Relaxed structures from a DFT study of Ti on Si's site next to interstitial N in SiC (P63mc)

They can include metastable forms and reference structures, such as a clean host or a free molecule. Learned potentials proposed many of the starting structures, and made any amorphous part.

A periodic cell (C200NSi199Ti, charge +1), relaxed in HSE06:
401
Lattice="15.3642 0 0 -7.6821 13.3058 0 0 0 20.1129" pbc="T T T"
Si -3.072 5.322 -0.001
Si 4.61 7.984 -0.002
Si 6.146 10.644 -0.002
C -1.146 13.081 1.222
C 9.338 0.069 1.841
C 0 10.507 1.841
C 0.007 0.004 1.883
C 3.074 0.009 1.883
C 12.321 0.004 1.882
C 7.66 2.621 1.89
C -1.534 2.663 1.884
C 1.536 2.661 1.886
C 4.602 2.655 1.883
C 10.763 2.679 1.885
C -3.072 5.322 1.885
C -0.001 5.32 1.884
C 3.073 5.315 1.883
C 6.146 5.317 1.885
C 9.217 5.317 1.885
C -4.605 7.987 1.885
C -1.548 7.968 1.885
C 1.548 7.956 1.882
C 4.612 7.98 1.885
C 7.684 7.982 1.885
C -6.14 10.648 1.885
C 3.074 10.644 1.887
C 6.15 10.644 1.885
C -3.049 10.684 1.89
N 6.021 0.072 2.388
Si -0.002 1.777 2.517
Si 3.059 1.782 2.531
Si 9.244 1.787 2.529
Si 12.297 1.778 2.516
Si -1.537 4.436 2.516
Si 1.533 4.436 2.517
Si 4.602 4.448 2.518
Si 7.683 4.436 2.518
Si 10.761 4.441 2.518
Si -3.075 7.088 2.518
Si -0.001 7.09 2.516
Si 3.08 7.086 2.517
Si 6.148 7.097 2.516
Si 9.218 7.097 2.517
Si -1.535 9.73 2.529
Si 1.553 9.716 2.518
Si -4.609 9.757 2.518
Si 4.614 9.755 2.516
Si 7.683 9.755 2.516
Si -6.16 12.419 2.518
Si 3.118 12.425 2.518
Si 6.158 12.418 2.517
Si 6.107 1.911 2.647
Si -3.211 12.384 2.647
Ti 0.117 12.352 2.567
C -0.001 1.775 4.408
C 3.072 1.775 4.422
C 9.219 1.775 4.422
C 12.292 1.775 4.408
C -1.537 4.436 4.407
C 1.535 4.436 4.408
C 4.606 4.436 4.411
C 7.683 4.434 4.41
C 10.756 4.437 4.409
C -3.073 7.096 4.409
C -0.001 7.096 4.408
C 3.073 7.096 4.408
C 6.146 7.095 4.407
C 9.219 7.097 4.407
C -4.607 9.758 4.41
C -1.536 9.757 4.422
C 1.536 9.755 4.412
C 4.611 9.757 4.407
C 7.684 9.758 4.407
C -6.148 12.422 4.411
C 3.075 12.421 4.412
C 6.147 12.419 4.408
C 6.139 1.8 4.483
C -3.098 12.411 4.484
C -0.002 12.42 4.587
Si 12.294 0.002 5.034
Si 15.359 0.003 5.034
Si -1.538 2.663 5.032
Si 1.529 2.666 5.038
Si 10.76 2.664 5.038
Si -3.072 5.322 5.032
Si -0.002 5.323 5.032
Si 3.068 5.326 5.034
Si 6.145 5.324 5.034
Si 9.222 5.324 5.032
Si -1.537 7.978 5.038
Si 1.536 7.981 5.034
Si 4.61 7.983 5.03
Si 7.682 7.984 5.03
Si 10.755 7.98 5.032
Si 3.075 10.644 5.032
Si 6.146 10.645 5.03
Si 9.217 10.644 5.034
Si 3.049 0.009 5.073
Si 9.229 0.003 5.077
Si 4.59 2.678 5.072
Si 7.699 2.674 5.065
Si -3.075 10.624 5.065
Si 0.003 10.634 5.077
Si -1.531 13.303 5.094
C -0.002 0.002 6.917
C 3.062 0.006 6.942
C 12.292 0.002 6.918
C -1.537 2.663 6.916
C 1.532 2.664 6.921
C 4.599 2.668 6.942
C 7.686 2.665 6.937
C 10.757 2.664 6.922
C -3.073 5.323 6.916
C -0.001 5.323 6.916
C 3.07 5.324 6.917
C 6.145 5.323 6.917
C 9.218 5.323 6.916
C -4.61 7.984 6.916
C -1.537 7.981 6.922
C 1.535 7.982 6.918
C 4.609 7.984 6.914
C 7.681 7.984 6.914
C -6.146 10.646 6.917
C -3.074 10.64 6.937
C 3.072 10.646 6.917
C 6.145 10.645 6.914
C 6.126 0.011 6.964
C 9.231 0.009 6.952
C -0.001 10.63 6.952
Si 13.826 0.889 7.547
Si -0.004 3.551 7.548
Si 12.292 3.551 7.548
Si -1.538 6.208 7.548
Si 1.534 6.21 7.547
Si 4.607 6.211 7.546
Si 7.682 6.211 7.545
Si 10.755 6.21 7.545
Si 3.072 8.871 7.545
Si 6.145 8.871 7.544
Si 9.217 8.87 7.545
Si 4.609 11.533 7.545
Si 7.68 11.533 7.546
Si 1.526 0.892 7.558
Si 4.597 0.894 7.576
Si 7.682 0.889 7.567
Si 10.763 0.893 7.562
Si 3.063 3.555 7.558
Si 6.144 3.553 7.557
Si 9.224 3.552 7.556
Si -3.073 8.864 7.556
Si -0.001 8.861 7.562
Si -4.614 11.531 7.557
Si -1.538 11.531 7.567
Si 1.538 11.531 7.559
C 1.531 0.89 9.444
C 10.76 0.891 9.448
C 13.827 0.889 9.437
C -0.002 3.55 9.437
C 3.067 3.552 9.444
C 6.144 3.55 9.443
C 9.221 3.551 9.442
C 12.292 3.55 9.437
C -1.537 6.208 9.437
C 1.535 6.209 9.437
C 4.608 6.21 9.435
C 7.682 6.21 9.435
C 10.755 6.21 9.435
C -3.074 8.868 9.442
C -0.001 8.865 9.448
C 3.072 8.87 9.436
C 6.145 8.871 9.434
C 9.218 8.871 9.435
C -4.612 11.532 9.443
C 1.537 11.531 9.445
C 4.609 11.533 9.436
C 7.681 11.533 9.435
C 4.601 0.892 9.456
C 7.682 0.889 9.45
C -1.538 11.531 9.45
Si 3.066 0.002 10.065
Si 6.143 0.002 10.063
Si 9.221 0.001 10.061
Si 12.294 0.001 10.06
Si 15.36 0.001 10.059
Si -1.537 2.663 10.059
Si 1.531 2.664 10.062
Si 4.605 2.666 10.065
Si 7.683 2.665 10.062
Si 10.758 2.664 10.062
Si -3.073 5.323 10.058
Si -0.001 5.323 10.059
Si 3.07 5.326 10.059
Si 6.145 5.326 10.057
Si 9.219 5.325 10.057
Si -1.538 7.98 10.062
Si 1.537 7.981 10.06
Si 4.609 7.985 10.056
Si 7.681 7.984 10.056
Si 10.753 7.982 10.057
Si -3.075 10.643 10.062
Si 0.001 10.642 10.061
Si 3.075 10.644 10.057
Si 6.145 10.645 10.056
Si 9.215 10.644 10.057
C 3.068 0 11.946
C 6.144 0.001 11.945
C 9.22 0 11.944
C 12.294 0 11.943
C 15.362 0.001 11.942
C -1.537 2.662 11.944
C 1.533 2.663 11.945
C 4.607 2.665 11.946
C 7.682 2.665 11.944
C 10.756 2.664 11.945
C -3.074 5.323 11.943
C -0.001 5.323 11.944
C 3.071 5.325 11.942
C 6.145 5.326 11.94
C 9.219 5.325 11.941
C -1.538 7.981 11.945
C 1.537 7.982 11.943
C 4.609 7.984 11.941
C 7.681 7.984 11.941
C 10.753 7.982 11.941
C -3.076 10.643 11.944
C 0.001 10.643 11.944
C 3.075 10.643 11.94
C 6.145 10.645 11.941
C 9.215 10.644 11.94
Si -0.002 1.774 12.571
Si 3.069 1.776 12.567
Si 6.145 1.777 12.565
Si 9.221 1.776 12.566
Si 12.292 1.775 12.571
Si -1.537 4.436 12.571
Si 1.535 4.437 12.571
Si 4.609 4.441 12.566
Si 7.682 4.442 12.564
Si 10.755 4.438 12.57
Si -3.075 7.096 12.57
Si 0 7.096 12.571
Si 3.074 7.097 12.57
Si 6.145 7.099 12.569
Si 9.217 7.098 12.57
Si -4.615 9.755 12.564
Si -1.537 9.755 12.566
Si 1.54 9.756 12.565
Si 4.61 9.757 12.569
Si 7.68 9.757 12.569
Si -6.151 12.417 12.566
Si -3.075 12.419 12.565
Si 0 12.419 12.564
Si 3.077 12.417 12.565
Si 6.146 12.418 12.57
C -0.001 1.774 14.463
C 3.07 1.776 14.457
C 6.145 1.778 14.455
C 9.22 1.776 14.455
C 12.292 1.774 14.462
C -1.537 4.436 14.463
C 1.536 4.436 14.463
C 4.609 4.443 14.455
C 7.682 4.445 14.452
C 10.754 4.438 14.461
C -3.075 7.096 14.461
C 0 7.096 14.462
C 3.075 7.097 14.461
C 6.146 7.099 14.461
C 9.217 7.098 14.462
C -4.617 9.753 14.453
C -1.537 9.755 14.455
C 1.543 9.754 14.453
C 4.611 9.757 14.461
C 7.68 9.757 14.461
C -6.152 12.415 14.455
C -3.076 12.418 14.455
C 0.001 12.418 14.454
C 3.079 12.415 14.453
C 6.147 12.417 14.461
Si 6.144 0.001 15.059
Si 12.295 -0.001 15.077
Si 15.362 -0.001 15.08
Si -1.537 2.662 15.082
Si 1.535 2.663 15.08
Si 4.607 2.671 15.061
Si 7.684 2.673 15.057
Si 10.756 2.664 15.077
Si -3.073 5.323 15.082
Si -0.001 5.323 15.082
Si 3.073 5.325 15.08
Si 6.146 5.327 15.077
Si 9.219 5.325 15.08
Si -1.538 7.982 15.077
Si 1.539 7.981 15.077
Si 4.61 7.984 15.082
Si 7.681 7.984 15.082
Si 10.753 7.982 15.08
Si -3.082 10.637 15.057
Si 0.008 10.638 15.058
Si 3.076 10.643 15.077
Si 6.146 10.644 15.082
Si 9.214 10.642 15.077
Si -4.619 13.303 15.061
Si 1.546 13.303 15.058
C 4.606 2.678 16.942
C 7.684 2.682 16.936
C -3.089 10.633 16.936
C 0.014 10.632 16.938
C -4.625 13.3 16.942
C 1.555 13.301 16.938
C -0.001 -0.001 16.968
C 6.145 0.001 16.962
C -1.536 2.662 16.969
C 1.536 2.662 16.968
C 10.756 2.665 16.964
C -3.073 5.323 16.969
C 0 5.322 16.969
C 3.074 5.324 16.968
C 6.146 5.326 16.966
C 9.219 5.325 16.969
C -1.539 7.981 16.964
C 1.541 7.98 16.962
C 4.61 7.984 16.969
C 7.682 7.984 16.97
C 10.753 7.982 16.969
C 3.076 10.643 16.965
C 6.146 10.644 16.969
C 9.216 10.643 16.966
C 4.615 13.304 16.962
Si 4.57 0.91 17.524
Si 7.721 0.913 17.509
Si -1.539 11.486 17.509
Si 1.531 0.888 17.591
Si 10.768 0.891 17.582
Si 13.829 0.888 17.594
Si -0.001 3.549 17.597
Si 12.293 3.55 17.596
Si 3.07 3.553 17.591
Si 6.146 3.553 17.58
Si 9.222 3.553 17.591
Si -1.537 6.208 17.596
Si 1.537 6.208 17.594
Si 4.609 6.211 17.595
Si 7.683 6.211 17.596
Si 10.755 6.209 17.597
Si -3.075 8.866 17.591
Si 0.004 8.858 17.582
Si 3.074 8.87 17.595
Si 6.146 8.871 17.597
Si 9.217 8.87 17.596
Si -4.613 11.53 17.58
Si 1.54 11.53 17.581
Si 4.611 11.532 17.595
Si 7.68 11.531 17.595
C 4.57 0.91 19.409
C 7.736 0.925 19.383
C -1.542 11.467 19.383
C 1.54 0.885 19.489
C 10.77 0.891 19.467
C 13.834 0.888 19.487
C 0.002 3.547 19.49
C 3.076 3.546 19.489
C 6.145 3.548 19.48
C 9.216 3.548 19.492
C 12.293 3.549 19.489
C -1.537 6.208 19.489
C 1.539 6.204 19.487
C 4.61 6.209 19.49
C 7.682 6.209 19.49
C 10.755 6.21 19.491
C -3.074 8.873 19.492
C 0.005 8.856 19.467
C 3.073 8.87 19.489
C 6.146 8.87 19.491
C 9.219 8.871 19.49
C -4.609 11.532 19.48
C 1.534 11.534 19.479
C 4.61 11.532 19.489
C 7.683 11.532 19.49
Si 6.143 0.002 19.644
Si 0.001 0 20.108
Si 9.236 0.006 20.084
Si 12.299 0.002 20.105
Si -1.535 2.662 20.11
Si 1.537 2.661 20.11
Si 4.614 2.664 20.092
Si 7.677 2.663 20.093
Si 10.759 2.661 20.108
Si 0.001 5.321 20.11
Si 3.074 5.322 20.108
Si 6.146 5.325 20.108
Si 9.219 5.324 20.11
Si -4.61 7.983 20.11
Si -1.534 7.981 20.108
Si 1.539 7.976 20.105
Si 7.682 7.984 20.111
Si -3.077 10.649 20.093
Si 0.003 10.627 20.084
Si 3.073 10.645 20.109
Si 9.216 10.644 20.108
Si -4.609 13.301 20.093

A periodic cell (C200NSi199Ti, net moment 1 μB), relaxed in HSE06:
401
Lattice="15.3642 0 0 -7.6821 13.3058 0 0 0 20.1129" pbc="T T T"
Si 3.07 -0.001 0.022
Si -3.074 5.322 -0.002
Si 3.071 5.321 0
Si 1.534 7.983 -0.001
Si -0.002 10.644 0
C 6.157 0.004 1.872
C 9.22 0.002 1.881
C 12.284 0.001 1.878
C 15.344 0.003 1.863
C 1.522 2.668 1.869
C 4.619 2.67 1.872
C 7.683 2.662 1.885
C 10.754 2.662 1.884
C 13.824 2.661 1.883
C -0.005 5.323 1.883
C 3.07 5.321 1.886
C 6.148 5.323 1.881
C 9.218 5.322 1.884
C 12.29 5.322 1.884
C -1.539 7.98 1.883
C 1.533 7.982 1.885
C 4.605 7.981 1.883
C 7.679 7.977 1.878
C 10.752 7.981 1.883
C -3.074 10.629 1.869
C -0.003 10.644 1.886
C 3.068 10.643 1.883
C 6.14 10.642 1.881
C 9.21 10.626 1.863
C -4.614 13.304 1.939
Si -0.005 1.77 2.509
Si 3.069 1.82 2.498
Si 6.147 1.775 2.513
Si 9.219 1.775 2.513
Si 12.289 1.773 2.512
Si -1.539 4.434 2.513
Si 1.529 4.438 2.515
Si 4.613 4.442 2.514
Si 7.683 4.436 2.513
Si 10.754 4.435 2.513
Si -3.076 7.095 2.513
Si -0.004 7.095 2.513
Si 3.069 7.095 2.514
Si 6.143 7.095 2.509
Si 9.216 7.095 2.512
Si 7.673 9.748 2.51
Si -4.616 9.756 2.509
Si -1.538 9.751 2.515
Si 1.533 9.756 2.514
Si 4.603 9.755 2.511
Si -6.198 12.389 2.498
Si -3.035 12.393 2.498
Si 0.007 12.419 2.514
Si 3.07 12.418 2.509
Si 6.132 12.417 2.51
C 3.075 1.953 4.347
C -6.313 12.322 4.333
C -2.918 12.332 4.347
C -0.004 1.765 4.405
C 6.152 1.778 4.41
C 9.224 1.776 4.407
C 12.288 1.773 4.405
C -1.54 4.434 4.406
C 7.687 4.44 4.407
C 10.756 4.436 4.406
C 1.519 4.456 4.409
C 4.628 4.466 4.404
C -3.076 7.095 4.406
C -0.004 7.095 4.406
C 3.067 7.095 4.406
C 6.14 7.097 4.4
C 9.215 7.095 4.405
C -1.528 9.733 4.409
C 7.654 9.722 4.398
C -4.619 9.759 4.405
C 1.532 9.754 4.406
C 4.596 9.75 4.402
C 0.036 12.42 4.404
C 3.07 12.414 4.4
C 6.101 12.412 4.398
Ti 3.082 0.006 4.847
Si 9.237 0.001 5.025
Si 1.524 2.682 5.021
Si 4.629 2.7 5.028
Si 7.692 2.667 5.029
Si 10.759 2.664 5.028
Si 13.826 2.657 5.025
Si -3.074 5.322 5.026
Si -0.008 5.329 5.027
Si 3.072 5.323 5.025
Si 6.155 5.338 5.025
Si 9.223 5.325 5.028
Si -1.535 7.974 5.027
Si 1.532 7.981 5.026
Si 4.603 7.98 5.023
Si 7.67 7.971 5.024
Si 10.75 7.985 5.025
Si -3.062 10.625 5.021
Si 0 10.644 5.025
Si 3.066 10.641 5.023
Si 6.13 10.636 5.018
Si 9.175 10.623 5.017
Si -1.493 13.304 5.028
Si 4.592 13.303 5.024
Si 7.641 13.28 5.017
N 3.785 0.412 6.593
C -5.035 13.06 6.829
C 6.29 0.014 6.925
C 9.265 0.001 6.913
C 1.547 2.637 6.917
C -1.535 2.659 6.915
C 7.714 2.68 6.921
C 10.769 2.666 6.916
C 4.694 2.78 6.925
C -3.068 5.326 6.914
C 0 5.32 6.915
C 3.072 5.316 6.915
C 9.229 5.332 6.916
C 6.169 5.363 6.913
C -4.611 7.986 6.915
C -1.539 7.985 6.915
C 1.531 7.981 6.913
C 4.599 7.978 6.912
C 7.667 7.969 6.912
C -0.006 10.647 6.915
C 3.063 10.639 6.912
C 6.118 10.629 6.909
C 9.146 10.57 6.912
C -3.089 10.666 6.917
C 4.589 13.301 6.912
C 7.581 13.28 6.912
Si 10.77 0.891 7.547
Si 13.78 0.883 7.545
Si 0.003 3.547 7.543
Si 9.243 3.563 7.546
Si 12.3 3.554 7.543
Si -1.535 6.211 7.545
Si 1.537 6.207 7.541
Si 4.611 6.21 7.542
Si 7.693 6.221 7.547
Si 10.764 6.214 7.543
Si 9.19 8.832 7.545
Si -3.073 8.874 7.544
Si -0.002 8.873 7.541
Si 3.067 8.867 7.54
Si 6.134 8.86 7.54
Si 1.537 11.533 7.542
Si 4.594 11.527 7.54
Si 7.641 11.508 7.544
Si 1.372 0.876 7.565
Si 7.778 0.902 7.553
Si 4.935 1.076 7.605
Si 3.091 3.545 7.552
Si 6.206 3.624 7.553
Si -4.701 11.396 7.565
Si -1.531 11.549 7.553
C 1.517 0.891 9.439
C 4.639 0.905 9.432
C 7.704 0.897 9.445
C 10.761 0.891 9.44
C 13.82 0.888 9.439
C 0.001 3.549 9.436
C 3.077 3.545 9.442
C 6.165 3.562 9.445
C 9.231 3.556 9.439
C 12.297 3.552 9.436
C -1.534 6.211 9.437
C 1.538 6.209 9.435
C 4.612 6.208 9.436
C 7.688 6.213 9.44
C 10.761 6.213 9.436
C -3.072 8.872 9.436
C 0 8.873 9.435
C 3.071 8.87 9.434
C 6.143 8.868 9.435
C 9.215 8.864 9.439
C -4.616 11.514 9.439
C -1.537 11.538 9.442
C 1.536 11.535 9.436
C 4.605 11.531 9.435
C 7.674 11.527 9.438
Si 3.073 0.001 10.017
Si 6.17 0.001 10.07
Si 9.231 0.002 10.065
Si -1.536 2.662 10.058
Si 1.535 2.665 10.061
Si 4.622 2.682 10.07
Si 7.699 2.671 10.066
Si 10.763 2.665 10.06
Si -3.069 5.325 10.058
Si 0.002 5.324 10.057
Si 3.075 5.324 10.058
Si 6.153 5.333 10.065
Si 9.225 5.328 10.06
Si -4.609 7.984 10.058
Si -1.535 7.985 10.057
Si 1.536 7.984 10.056
Si 4.607 7.983 10.057
Si 7.68 7.983 10.062
Si -3.071 10.642 10.061
Si 0.002 10.646 10.058
Si 3.071 10.644 10.057
Si 6.138 10.641 10.058
Si 9.206 10.636 10.065
Si 4.607 13.304 10.062
Si 7.668 13.3 10.065
C 3.079 0.004 11.916
C 6.153 0.004 11.948
C 9.224 0 11.949
C 12.292 -0.001 11.947
C 15.362 -0.001 11.946
C -1.534 2.662 11.944
C 1.538 2.662 11.944
C 4.616 2.666 11.948
C 7.689 2.665 11.949
C 10.759 2.663 11.945
C -3.071 5.324 11.943
C 0.002 5.323 11.943
C 3.074 5.323 11.944
C 6.148 5.327 11.949
C 9.222 5.325 11.945
C -4.608 7.985 11.944
C -1.536 7.985 11.943
C 1.536 7.984 11.942
C 4.608 7.984 11.943
C 7.681 7.985 11.947
C -3.072 10.646 11.944
C 0.001 10.646 11.944
C 3.072 10.644 11.943
C 6.143 10.644 11.944
C 9.216 10.644 11.946
Si 0.001 1.775 12.572
Si 3.076 1.775 12.566
Si 6.152 1.778 12.576
Si 9.224 1.776 12.576
Si 12.294 1.774 12.573
Si -1.535 4.436 12.572
Si 1.538 4.437 12.573
Si 4.611 4.441 12.576
Si 7.686 4.44 12.576
Si 10.758 4.437 12.573
Si -3.071 7.098 12.572
Si 0.001 7.097 12.571
Si 3.072 7.097 12.572
Si 6.145 7.1 12.576
Si 9.219 7.099 12.573
Si -4.609 9.759 12.572
Si -1.535 9.759 12.573
Si 1.537 9.757 12.572
Si 4.607 9.757 12.573
Si 7.68 9.758 12.575
Si -6.141 12.422 12.563
Si -3.071 12.422 12.566
Si 0.005 12.419 12.576
Si 3.075 12.417 12.575
Si 6.145 12.417 12.575
C 0.001 1.775 14.462
C 3.075 1.774 14.458
C 6.148 1.776 14.465
C 9.221 1.775 14.465
C 12.292 1.774 14.463
C -1.536 4.436 14.462
C 1.537 4.435 14.463
C 4.61 4.436 14.466
C 7.683 4.437 14.465
C 10.756 4.436 14.464
C -3.072 7.097 14.462
C 0 7.097 14.462
C 3.072 7.097 14.463
C 6.145 7.098 14.465
C 9.219 7.098 14.463
C -4.609 9.759 14.462
C -1.536 9.759 14.463
C 1.536 9.758 14.463
C 4.608 9.757 14.464
C 7.682 9.759 14.465
C -6.142 12.421 14.457
C -3.073 12.421 14.458
C 0.001 12.419 14.466
C 3.074 12.418 14.465
C 6.146 12.418 14.465
Si 0.002 0.001 15.083
Si 3.074 0.001 15.083
Si 6.146 0.001 15.085
Si 9.22 0 15.086
Si 12.292 0 15.085
Si -1.536 2.662 15.083
Si 1.537 2.661 15.083
Si 4.61 2.661 15.085
Si 7.685 2.663 15.085
Si 10.757 2.662 15.085
Si -3.072 5.323 15.084
Si 0 5.323 15.084
Si 3.073 5.323 15.085
Si 6.146 5.324 15.086
Si 9.22 5.324 15.085
Si -4.609 7.984 15.083
Si -1.536 7.984 15.084
Si 1.536 7.984 15.085
Si 4.608 7.984 15.086
Si 7.682 7.984 15.085
Si -6.145 10.647 15.083
Si -3.073 10.646 15.083
Si 0 10.645 15.085
Si 3.072 10.644 15.086
Si 6.145 10.644 15.085
C 0.001 0 16.968
C 3.073 0 16.969
C 6.144 0.001 16.971
C 9.218 0 16.969
C 12.29 0 16.968
C -1.537 2.662 16.966
C 1.536 2.66 16.969
C 4.609 2.66 16.971
C 7.683 2.662 16.968
C 10.755 2.662 16.969
C -3.073 5.323 16.969
C 0 5.323 16.968
C 3.072 5.323 16.97
C 6.145 5.323 16.969
C 9.219 5.323 16.969
C -4.609 7.983 16.966
C -1.536 7.983 16.968
C 1.535 7.983 16.97
C 4.608 7.983 16.97
C 7.681 7.983 16.968
C -6.146 10.646 16.969
C -3.074 10.646 16.969
C -0.001 10.644 16.97
C 3.071 10.644 16.97
C 6.144 10.644 16.969
Si 1.538 0.886 17.601
Si 4.606 0.886 17.602
Si 7.683 0.888 17.596
Si 10.754 0.888 17.597
Si 13.826 0.888 17.594
Si -0.002 3.549 17.595
Si 3.072 3.549 17.598
Si 6.147 3.549 17.596
Si 9.219 3.549 17.599
Si 12.291 3.549 17.598
Si -1.537 6.209 17.598
Si 1.535 6.209 17.599
Si 4.608 6.209 17.599
Si 7.682 6.209 17.597
Si 10.755 6.209 17.598
Si -3.074 8.869 17.595
Si -0.001 8.87 17.599
Si 3.071 8.87 17.599
Si 6.144 8.87 17.598
Si 9.218 8.869 17.594
Si -4.61 11.534 17.601
Si -1.537 11.532 17.598
Si 1.535 11.532 17.599
Si 4.608 11.531 17.598
Si 7.68 11.531 17.596
C 1.537 0.885 19.495
C 4.605 0.885 19.497
C 7.683 0.889 19.485
C 10.753 0.888 19.487
C 13.822 0.889 19.481
C -0.005 3.549 19.484
C 3.071 3.548 19.488
C 6.148 3.549 19.485
C 9.218 3.549 19.489
C 12.29 3.549 19.489
C -1.538 6.209 19.488
C 1.535 6.209 19.49
C 4.608 6.208 19.49
C 7.682 6.208 19.487
C 10.754 6.208 19.489
C -3.075 8.866 19.484
C -0.002 8.87 19.49
C 3.07 8.87 19.49
C 6.143 8.869 19.488
C 9.217 8.865 19.481
C -4.612 11.534 19.495
C -1.538 11.531 19.488
C 1.534 11.532 19.49
C 4.606 11.531 19.488
C 7.678 11.53 19.485
Si 6.15 0.002 20.106
Si 9.218 0.001 20.109
Si 12.288 0.001 20.107
Si 15.355 0.001 20.102
Si 1.53 2.664 20.104
Si 4.612 2.664 20.106
Si 7.682 2.662 20.111
Si 10.754 2.661 20.111
Si 13.825 2.661 20.109
Si -0.003 5.322 20.11
Si 6.146 5.322 20.109
Si 9.218 5.322 20.111
Si -1.539 7.982 20.11
Si 4.607 7.982 20.111
Si 7.681 7.981 20.107
Si 10.753 7.982 20.109
Si -3.074 10.638 20.104
Si 3.07 10.644 20.111
Si 6.143 10.643 20.109
Si 9.214 10.637 20.102
